Calculations on neutral O in an interstitial position in SnPt2Se6 (space group P-3m1, No. 164) (supercell of 36 atoms) with r2SCAN+D3(BJ) yield a largest shift of a host atom of 0.570 Å.
Calculations on neutral antisite As on the Ga sublattice (site 1 of 2) in GaB6As (space group C2, No. 5) (supercell of 32 atoms) with DFT-r2SCAN yield a largest shift of a host atom of 0.516 Å.
Calculations on a neutral native N interstitial in GaN (supercell of 36 atoms) with DFT-PBEsol yield a largest shift of a host atom of 0.593 Å.
Calculations on a neutral native S interstitial in NbSnS2Se2 (space group P3m1, No. 156) (supercell of 24 atoms) with PBE+D3(BJ) yield a largest shift of a host atom of 2.399 Å.
With DFT-PBEsol, we obtain for a neutral C interstitial in Sr2TiNbO6 (space group P4/mmm) (30-atom cell) a largest shift of a host atom of 0.821 Å.
With DFT-PBEsol, we obtain for neutral Li in an interstitial position in FeAl2O4 (space group Fd-3m, No. 227) (supercell of 28 atoms) a largest shift of a host atom of 1.220 Å.
With DFT-r2SCAN, we obtain for a neutral native C interstitial in Hf2TiC3 (space group P-3m1, No. 164) (supercell of 24 atoms) a largest shift of a host atom of 0.393 Å.
Calculations on a neutral Mg interstitial in MgAl2S2Se2 (space group I41md) (28-atom cell) with DFT-PBEsol yield a largest shift of a host atom of 1.735 Å.